Computed values

[SG4] orthorhombic Al2Ta (Pnma): D(E) averaged from about 0.4 eV below to about 0.4 eV above EF = 0.403 states/eV per atom
[DFT-LDA] tetragonal AgZr2Hf (P4/mmm): D(E) averaged from about 0.4 eV below to about 0.4 eV above EF = 0.869 states/eV per atom
[DFT-LDA] Ti5Te4 (I4/m), Ta substituting for Ti (12-fold site), 1 in 15: D(E) averaged from about 0.4 eV below to about 0.4 eV above EF = 0.843 states/eV per atom
[r²SCAN+rVV10] SrMgPdAg (R3m), Ni substituting for Pd, 1 in 8: D(E) averaged from about 0.4 eV below to about 0.4 eV above EF = 0.378 states/eV per atom